HSE06 gives interstitial O near the interface of orthorhombic Hf0.5Zr0.5O2(100) on amorphous SiO2 (1.3 Å into the amorphous SiO2 from interface 1, bonded to 1 O + 1 Si at charge 0, bonded to 1 Hf + 1 Si at charge -2) (remark: one site in one model; this method missed its lab check; includes rebonding) an offset ΔQ of the potential energy minima in the configuration coordinate diagram, 0/-2 of 15.7 amu^½ Å.

r2SCAN+rVV10 predicts that Ba:HfO2 in the antipolar Pbca phase, 6.25 cation% Ba, with compensating V_O on 3.12% of O sites (in-plane lattice fixed to the polar phase's (001) plane at 0% biaxial strain, most stable orientation of this phase, one Hf30Ba2O62 special quasirandom structure) (remark: not checked against measurements) has a relative energy with respect to the ferroelectric Pca2_1 film of -26.3 meV per formula unit.

HSE06 gives a Fe dopant on a Hf site in polar orthorhombic HfO2 (No. 29) (remark: this method missed its lab check on levels) a zero-phonon line (ZPL) for hole capture at q = -2 of 3.44 eV, a Franck–Condon relaxation energy on hole trapping by the -2 charge state of 0.97 eV, a mean energy of the phonons coupled to hole capture by a centre of charge -2 of 68 meV, a Huang–Rhys factor (lower bound) for hole capture in the -2 charge state of 14.1, a classical barrier ΔE_b for non-radiative hole capture in the -2 charge state of 1.59 eV and a free-to-bound emission peak (radiative hole capture, initial q = -2) of 2.48 eV.

r²SCAN predicts that a Ti atom (bonded to 3 O at 1.92 to 2.19 Å and 3 N at 2.12 to 2.25 Å; bonded to the added O; 0.4 Å outside the electrode's outer plane) at O on N's site (0.3 Å into the electrode from the electrode's outer plane) in a stack of TiN(001)/m-HfO2(010)/TiN(001) stack with 7.5 extra O atoms per nm² (remark: one small model of the interface) has a Bader charge on Ti in the ground state of 2.13 e.

HSE06 gives interstitial H near the pseudomorphic Al0.5Ga0.5N/GaN(0001) interface (2.4 Å into the Al0.5Ga0.5N from interface 1, the Ga face, (0001), of GaN against Al0.5Ga0.5N, bonded to 1 N at charge +1, bonded to 1 Al + 2 Ga at charge -1) (remark: one site in one model; one charge is only metastable; this method missed its lab check) an energy of the +1/0 transition level relative to the valence-band edge of GaN of 3.56 eV, a trap depth below the GaN conduction band edge, +1/0 transition of -0.35 eV, an energy of the +1/0 transition level relative to the valence-band edge of Al0.5Ga0.5N of 3.86 eV and a trap depth below the Al0.5Ga0.5N conduction band edge, +1/0 transition of 0.29 eV.

HSE06-D3(BJ)//r2SCAN+rVV10 predicts that the etch step CHF3(g) → CF2 (near the surface, with no covalent bond to it) + F (on 1 Ga) + H (on 1 N) (CHF3 breaking its C-F bond) on bare GaN(10-10) slab (simulation cell of 0.99 nm²) (remark: other bonds change too) has a calculated band gap of the thin slab at the transition state, including surface states of 2.74 eV.

PBEsol ΔSCF on r2SCAN+rVV10 geometries gives a C atom (bonded to N and 3 C; C-N 1.46 Å, C-C 1.53 to 1.54 Å) of intact adsorbed Mo(NtBu)2(NMe2)2 on non-crystalline Al2O3 carrying 7.2 OH per nm² of surface (at a coverage of 0.45/nm²) (remark: its lab check passed, but had no case like this; one small patch, and a learned potential made the glass; the surface is metastable, as it has a lower form; at best metastable, as a reacted form is lower; a bond of the surface opens) a C 1s BE (vs. E_vac of the adsorbate-free surface, one-point calibration to experiment) of 291.41 eV.

PBE0-D3(BJ)//ωB97X-D3(BJ) (ωB97X-V for some structures) predicts that gas-phase ligand exchange between WBr5 and Al(CH3)3 to form W(CH3)Br4 and Al(CH3)2Br (remark: not checked against measurements; part of the path wasn't followed, so the barrier may be higher; strong spin-orbit coupling is left out) has a transition-state enthalpy at 298 K (relative to the separated reactants, doublet path) of -37.4 kJ/mol.

HSE06 predicts that Ga on Mg's site in MgO (Fm-3m) (charge 0, spin 1/2, about Oh symmetry, nucleus: Mg with 6 O at 2.10 to 2.11 Å, 5.16 Å from the atom with the most spin, mean of 24 alike) (remark: this charge is never the stable one; the isotropic part lacks core polarization) has a ²⁵Mg Fermi contact term a_iso of -0.50 MHz and a b(²⁵Mg) = (A∥ − a)/2 of -0.03 MHz.

r2SCAN ΔSCF on r2SCAN+rVV10 geometries gives an N atom (bonded to 2 C and Hf; one of 4 alike) of intact adsorbed Hf(NMe2)4 on NH2- and NH-covered beta-phase Si3N4(10-10) (4.5 and 4.5 per nm², respectively) (at a coverage of 0.76/nm²) (remark: its lab check passed, but had no case like this) a N 1s BE (vs. E_vac of the adsorbate-free surface, one-point calibration to experiment) of 400.87 eV, a N 1s CLS relative to the substrate component of -0.48 eV, an initial-state term of ΔE_B(N 1s) relative to the substrate line of -0.81 eV and a relaxation contribution to the N 1s chemical shift with respect to the substrate peak of 0.33 eV.

r²SCAN gives polar orthorhombic (Pca21) ZrO2 with Ti on 12.5% of the cation sites (clamped to the polar phase's (111) plane at +2% biaxial strain, in its own lowest orientation, one quasi-random Zr28Ti4O64 cell) (remark: not checked against measurements; the polar phase is strongly distorted; the best-oriented polar phase is strongly distorted) a relative energy with respect to the ferroelectric Pca2_1 film of 0.0 meV per formula unit.

r2SCAN molecular dynamics gives the recoil ejection of F from the surface of F/Mo(100) at a coverage of 10.1 atoms/nm² (single recoil event of 5.968 eV, outermost F knocked outward at 0° to the surface normal, 2 F-Mo bonds to the substrate, 0.79 nm² supercell at 0 K) an outward z-displacement of F at time 7.12 fs of 0.54 angstrom, an outward z-displacement of F at time 15.32 fs of 1.07 angstrom, an outward z-displacement of F at time 23.57 fs of 1.51 angstrom, an outward z-displacement of F at time 35.72 fs of 2.04 angstrom, an outward z-displacement of F at time 50.2 fs of 2.57 angstrom and an outward z-displacement of F at time 63.61 fs of 3.02 angstrom.